formula  system  functional  remark  result
BH adsorbed on Ir(100)  1.19 nm² cell  optB88-vdW//rev-vdW-DF2  -  mean energy of formation per adsorbate from BH3(g) and H2(g) at 14.3 per nm² -2.07 eV; mean energy of formation per adsorbate from BH3(g) and H2(g) at 15.9 per nm² -1.96 eV; mean energy of formation per adsorbate from BH3(g) and H2(g) at 21.0 per nm² -1.59 eV
layer of Ni adatoms on the Al-terminated (10-11) surface of Ni2Al3  1.21 nm² cell  optB88-vdW//rev-vdW-DF2  not checked against measurements; lies above a mixture of thinner and denser layers in rev-vdW-DF2  E_form per adsorbate (mean, 14.9 nm⁻², μ_Ni = bulk Ni) -0.09 eV; E_form per adsorbate (mean, 16.5 nm⁻², μ_Ni = bulk Ni) -0.06 eV